1. Al7ScN8 (space group Cm, monoclinic), Cr substitutional on Al, ordered alloy, Wyckoff position 2a, coordinated by 4 N at an average distance of 1.91 Å: DFT (r2SCAN) local moment on the Cr atom (charge +2, in its PAW sphere) 1.04 μB, local moment on the Cr atom (charge +1, in its PAW sphere) 1.82 μB, local moment on the Cr atom (charge 0, in its PAW sphere) 2.52 μB, local moment on the Cr atom (charge -1, in its PAW sphere) 3.04 μB, local moment on the Cr atom (charge -2, in its PAW sphere) 3.47 μB
2. t-ZrO2, Cr interstitial: DFT (r2SCAN) (remark: a lower state may be missing; this charge state isn't settled) local moment on the Cr atom (charge +5, in its PAW sphere) 1.74 μB, local moment on the Cr atom (charge +4, in its PAW sphere) 1.73 μB, local moment on the Cr atom (charge +3, in its PAW sphere) 2.43 μB, local moment on the Cr atom (charge +2, in its PAW sphere) 1.75 μB, local moment on the Cr atom (charge +1, in its PAW sphere) 0.94 μB
3. rhombohedral TiBaO3, Cr substitutional on Ba: DFT (r2SCAN) local moment on the Cr atom (charge 0, in its PAW sphere) 3.25 μB